DFT (PBEsol) run on SiSn (P1) finished: calculated energy separation between the highest filled and lowest empty states = 0.000 eV